First-principles data

The etch step (*O)2(*S)SiF + HCl(g) → (*O)2SiClF + *SH (HCl breaking the Si-S back bond; S in place of one of the site's O neighbours) on α-cristobalite SiO2(101) at a single-silanol coverage of 4.9 groups/nm² (1.63 nm² slab model) was studied in HSE06-D3(BJ)//r²SCAN+rVV10 with a ωB97M-V cluster correction (remark: not checked against measurements), where its reactant adsorption energy (negative if bound) equals -0.30 eV and its ΔE_rxn from isolated reactants to product equals 0.61 eV.

Within ωB97M-V//r²SCAN+rVV10, the etch step (*Si)2(*SiH)SiF + HCl(g) → (*Si)(*SiH)SiClF + *SiH (HCl breaking the Si-Si back bond) on mono-H-terminated Si(100)-(2×1) (one H bonded to each dimer atom) (A = 1.18 nm² per surface cell) (remark: not checked against measurements) is found to have an adsorption energy before reaction (negative if bound) of -0.29 eV and a reaction energy referenced to the separated reactants of -0.51 eV.

Within r²SCAN+rVV10, the ligand transfer O* + SO2Cl2 → O-SO2Cl* + Cl*, which hands Cl to a top Hf atom (originally bonded to 5 O) on adsorbate-free amorphous HfO2 (A = 1.19 nm² per surface cell) (remark: not checked against measurements; one patch of a glass that a learned potential made) is found to have an adsorption energy before reaction (negative if bound) of -1.01 eV, a reaction energy referenced to the separated reactants of -3.15 eV and a ΔE_rxn (separated reactants → product, most favourable site found) of -3.98 eV.

Within r²SCAN+rVV10, the reaction Si2H6(g) → Si2H5* + H* (dissociative adsorption) at the two atoms of one dimer (bare Ge and bare Ge) on clean Si(001) 2×1 (lateral cell area of 2.36 nm²) (remark: not checked against measurements) is found to have an adsorption energy before reaction (negative if bound) of -0.61 eV and an energy of reaction, from isolated reactants to product of -1.92 eV.